Computed values

According to r2SCAN+U and HSE06, BaMoF6 (space group P-1) has a position of the strongest infrared absorption band of 533 cm⁻¹, an IR intensity of the most intense mode of 641 km/mol, a summed IR intensity ΣI_IR of 2397 km/mol and a wavenumber of the highest-lying longitudinal polar phonon of 638 cm⁻¹. At the r2SCAN+rVV10 and r2SCAN level, Sr2CaBiN (space group P4/mmm) shows a position of the strongest infrared absorption band of 277 cm⁻¹, an IR intensity of the most intense mode of 3095 km/mol, a summed IR intensity ΣI_IR of 5032 km/mol and a wavenumber of the highest-lying longitudinal polar phonon of 370 cm⁻¹. At the r²SCAN level, orthorhombic bismuth metasilicate (space group Cmc2_1) shows a position of the strongest infrared absorption band of 986 cm⁻¹, an IR intensity of the most intense mode of 1452 km/mol, a summed IR intensity ΣI_IR of 8259 km/mol and a wavenumber of the highest-lying longitudinal polar phonon of 1075 cm⁻¹. At the r²SCAN level, W2O3(PO4)2 (space group Pnma) shows a position of the strongest infrared absorption band of 929 cm⁻¹, an IR intensity of the most intense mode of 5295 km/mol, a summed IR intensity ΣI_IR of 21089 km/mol and a wavenumber of the highest-lying longitudinal polar phonon of 1253 cm⁻¹. According to r²SCAN, Bi3SbO7 (space group P-1) has a position of the strongest infrared absorption band of 289 cm⁻¹, an IR intensity of the most intense mode of 1026 km/mol, a summed IR intensity ΣI_IR of 11282 km/mol and a wavenumber of the highest-lying longitudinal polar phonon of 712 cm⁻¹. According to r2SCAN+U and HSE06, La3VO5(OH)3 (space group P2_1/m) has a position of the strongest infrared absorption band of 492 cm⁻¹, an IR intensity of the most intense mode of 1350 km/mol, a summed IR intensity ΣI_IR of 10498 km/mol and a wavenumber of the highest-lying longitudinal polar phonon of 3767 cm⁻¹. According to r²SCAN, La2ThS5 (space group Pnma) has a position of the strongest infrared absorption band of 180 cm⁻¹, an IR intensity of the most intense mode of 867 km/mol, a summed IR intensity ΣI_IR of 4612 km/mol and a wavenumber of the highest-lying longitudinal polar phonon of 337 cm⁻¹. At the r²SCAN level, RbSbBrF3 (space group P-1) shows a position of the strongest infrared absorption band of 459 cm⁻¹, an IR intensity of the most intense mode of 357 km/mol, a summed IR intensity ΣI_IR of 1367 km/mol and a wavenumber of the highest-lying longitudinal polar phonon of 562 cm⁻¹. According to r2SCAN+U and HSE06, Tl2Ni(SO4)2·6H2O (space group P21/c) has a position of the strongest infrared absorption band of 3470 cm⁻¹, an IR intensity of the most intense mode of 4624 km/mol, a summed IR intensity ΣI_IR of 29347 km/mol and a wavenumber of the highest-lying longitudinal polar phonon of 3518 cm⁻¹. According to r2SCAN+rVV10 and r2SCAN, 4H-gallium(II) selenide has a position of the strongest infrared absorption band of 213 cm⁻¹, an IR intensity of the most intense mode of 227 km/mol, a summed IR intensity ΣI_IR of 280 km/mol and a wavenumber of the highest-lying longitudinal polar phonon of 310 cm⁻¹. At the r²SCAN level, Ba8CaB6N12 (space group Pm-3m) shows a position of the strongest infrared absorption band of 1615 cm⁻¹, an IR intensity of the most intense mode of 9634 km/mol, a summed IR intensity ΣI_IR of 24617 km/mol and a wavenumber of the highest-lying longitudinal polar phonon of 1739 cm⁻¹. At the r2SCAN+rVV10 and r2SCAN level, vacancy-ordered double perovskite cesium hexabromoplatinate shows a position of the strongest infrared absorption band of 228 cm⁻¹, an IR intensity of the most intense mode of 148 km/mol, a summed IR intensity ΣI_IR of 259 km/mol and a wavenumber of the highest-lying longitudinal polar phonon of 233 cm⁻¹. According to r2SCAN+rVV10 and r2SCAN, KBaPS4 (space group Pnma) has a position of the strongest infrared absorption band of 557 cm⁻¹, an IR intensity of the most intense mode of 461 km/mol, a summed IR intensity ΣI_IR of 1721 km/mol and a wavenumber of the highest-lying longitudinal polar phonon of 590 cm⁻¹. At the r2SCAN+U and HSE06 level, MgSnVF6 (space group P-31c) shows a position of the strongest infrared absorption band of 415 cm⁻¹, an IR intensity of the most intense mode of 681 km/mol, a summed IR intensity ΣI_IR of 2918 km/mol and a wavenumber of the highest-lying longitudinal polar phonon of 531 cm⁻¹. At the r2SCAN+U and HSE06 level, MgV3O7 (space group Pnma) shows a position of the strongest infrared absorption band of 557 cm⁻¹, an IR intensity of the most intense mode of 2031 km/mol, a summed IR intensity ΣI_IR of 7833 km/mol and a wavenumber of the highest-lying longitudinal polar phonon of 1081 cm⁻¹. According to r²SCAN, NaI3O8 (space group P-4) has a position of the strongest infrared absorption band of 484 cm⁻¹, an IR intensity of the most intense mode of 1907 km/mol, a summed IR intensity ΣI_IR of 8106 km/mol and a wavenumber of the highest-lying longitudinal polar phonon of 833 cm⁻¹. According to r2SCAN+U and HSE06, CaMn(BO3)2 (space group R-3) has a position of the strongest infrared absorption band of 1202 cm⁻¹, an IR intensity of the most intense mode of 7483 km/mol, a summed IR intensity ΣI_IR of 11466 km/mol and a wavenumber of the highest-lying longitudinal polar phonon of 1384 cm⁻¹. According to r2SCAN+U and PBEsol+U, inverse spinel nickel gallate (space group P4_122) has a position of the strongest infrared absorption band of 406 cm⁻¹, an IR intensity of the most intense mode of 927 km/mol, a summed IR intensity ΣI_IR of 4212 km/mol and a wavenumber of the highest-lying longitudinal polar phonon of 713 cm⁻¹. According to r2SCAN+rVV10 and r2SCAN, CaLaAgTe3 (space group P2_1/m) has a position of the strongest infrared absorption band of 164 cm⁻¹, an IR intensity of the most intense mode of 276 km/mol, a summed IR intensity ΣI_IR of 1297 km/mol and a wavenumber of the highest-lying longitudinal polar phonon of 214 cm⁻¹. According to r2SCAN+rVV10 and r2SCAN, Pb3SI3Br (space group P2_1/m) has a position of the strongest infrared absorption band of 200 cm⁻¹, an IR intensity of the most intense mode of 278 km/mol, a summed IR intensity ΣI_IR of 1629 km/mol and a wavenumber of the highest-lying longitudinal polar phonon of 294 cm⁻¹. According to r2SCAN+U and HSE06, BiCo2F9 (space group C2) has a position of the strongest infrared absorption band of 449 cm⁻¹, an IR intensity of the most intense mode of 852 km/mol, a summed IR intensity ΣI_IR of 5641 km/mol and a wavenumber of the highest-lying longitudinal polar phonon of 647 cm⁻¹. At the r²SCAN level, Yb4OCl6 (space group P6_3mc) shows a position of the strongest infrared absorption band of 403 cm⁻¹, an IR intensity of the most intense mode of 543 km/mol, a summed IR intensity ΣI_IR of 2043 km/mol and a wavenumber of the highest-lying longitudinal polar phonon of 432 cm⁻¹. At the r2SCAN+U and HSE06 level, GdCrTeO6 (space group P-31c) shows a position of the strongest infrared absorption band of 468 cm⁻¹, an IR intensity of the most intense mode of 2364 km/mol, a summed IR intensity ΣI_IR of 6757 km/mol and a wavenumber of the highest-lying longitudinal polar phonon of 744 cm⁻¹. At the r²SCAN level, K2U3O8(TeO3)2 (space group P-1) shows a position of the strongest infrared absorption band of 827 cm⁻¹, an IR intensity of the most intense mode of 1888 km/mol, a summed IR intensity ΣI_IR of 17178 km/mol and a wavenumber of the highest-lying longitudinal polar phonon of 907 cm⁻¹. At the r²SCAN level, SrCuScSeS2 (space group Cmcm) shows a position of the strongest infrared absorption band of 185 cm⁻¹, an IR intensity of the most intense mode of 937 km/mol, a summed IR intensity ΣI_IR of 2661 km/mol and a wavenumber of the highest-lying longitudinal polar phonon of 327 cm⁻¹. At the r²SCAN level, Ca3MgS4 (space group P4/mmm) shows a position of the strongest infrared absorption band of 256 cm⁻¹, an IR intensity of the most intense mode of 1076 km/mol, a summed IR intensity ΣI_IR of 3897 km/mol and a wavenumber of the highest-lying longitudinal polar phonon of 389 cm⁻¹. At the r2SCAN+U and HSE06 level, FeNbO4 (space group C2/m) shows a position of the strongest infrared absorption band of 458 cm⁻¹, an IR intensity of the most intense mode of 2230 km/mol, a summed IR intensity ΣI_IR of 9214 km/mol and a wavenumber of the highest-lying longitudinal polar phonon of 1005 cm⁻¹. According to r2SCAN and HSE06, Ba2Fe2OS2F2 (space group I4/mmm) has a position of the strongest infrared absorption band of 402 cm⁻¹, an IR intensity of the most intense mode of 1226 km/mol, a summed IR intensity ΣI_IR of 4205 km/mol and a wavenumber of the highest-lying longitudinal polar phonon of 475 cm⁻¹. At the r2SCAN+U and HSE06 level, NiAl2O4 (nickel aluminum oxide) (space group P4_122) shows a position of the strongest infrared absorption band of 473 cm⁻¹, an IR intensity of the most intense mode of 897 km/mol, a summed IR intensity ΣI_IR of 4891 km/mol and a wavenumber of the highest-lying longitudinal polar phonon of 855 cm⁻¹. At the r2SCAN+rVV10 and r2SCAN level, AgZnInTe3 (space group Cm) shows a position of the strongest infrared absorption band of 172 cm⁻¹, an IR intensity of the most intense mode of 157 km/mol, a summed IR intensity ΣI_IR of 707 km/mol and a wavenumber of the highest-lying longitudinal polar phonon of 200 cm⁻¹. According to r2SCAN+rVV10 and HSE06, EuCl2 (space group Pnma) has a position of the strongest infrared absorption band of 122 cm⁻¹, an IR intensity of the most intense mode of 119 km/mol, a summed IR intensity ΣI_IR of 402 km/mol and a wavenumber of the highest-lying longitudinal polar phonon of 246 cm⁻¹. At the r2SCAN+rVV10 and r2SCAN level, CaSb2F8 (space group C2/m) shows a position of the strongest infrared absorption band of 335 cm⁻¹, an IR intensity of the most intense mode of 1021 km/mol, a summed IR intensity ΣI_IR of 3854 km/mol and a wavenumber of the highest-lying longitudinal polar phonon of 602 cm⁻¹.